First-principles data

- La2SiO5 [P21/c], Hf substituting for La (7-fold site), 1 in 8: r2SCAN+D3(BJ)-ATM net μ_spin per cell 1 Bohr magnetons
- AlCoHf3InZr3 [P-6]: rSCAN (remark: doubtful: it includes the strain energy of another functional's geometry) formation energy referenced to the P-62m phases of Hf3Zr3CoIn2 and Hf3Zr3CoAl2 -0.775 meV/atom
- ordered ZnAl0.5In1.5SiN4 [C2]: DFT-r2SCAN (remark: doubtful) hole effective mass mh* harmonically averaged over directions 1.292 m_e
- Co2Fe3Ni(110) surface [P4mm], film thickness 6.9 Å: DFT-HSE06 net magnetic moment μ 2.30 μB/atom